DFT results

| Crystal | Space group | System | Functional | Result |
|---|---|---|---|---|
| N₆S₅ | No. 15 | - | G0W0@r2SCAN | smallest direct bandgap in single-shot GW (G₀W₀) with spin–orbit effects 4.18 eV; calculated offset of the smallest direct gap above the band gap in G0W0 with SOC 0.11 eV |
| BaLaCuTe₃ | No. 62 | - | r2SCAN+rVV10 | density 6.03 g cm⁻³; energy above the convex hull of competing phases -2 meV/atom; cohesive energy 4.54 eV/atom |
| ScSe₂ | No. 12 | - | r2SCAN meta-GGA | formation energy per atom -1.6 eV/atom |
| AgGa₇Si₈O₂₈ | No. 1 | - | r2SCAN meta-GGA | density 4.32 g cm⁻³; energy above the convex hull of competing phases 68 meV/atom; cohesive energy 5.60 eV/atom |
| Ca₂VPt₇P₃ (1 1 4) | No. 119 | - | r2SCAN meta-GGA | γ_surf 1.3 J m-2 |
| brookite TiO₂ | No. 61 | point defect Fe_Ti | r2SCAN, against HSE06's band edges | donor ionization energy 2.46 eV; acceptor ionization energy ΔEA from the valence band edge 1.48 eV; depth of the defect's deepest level from the nearer band edge 1.48 eV |
| CuPtAsSe₂ | No. 36 | - | r2SCAN+rVV10 | formation energy per atom -0.4 eV/atom |
| MnSnI₄ | No. 13 | - | r2SCAN+U+rVV10 | shear modulus 8 GPa; Young's modulus 21 GPa |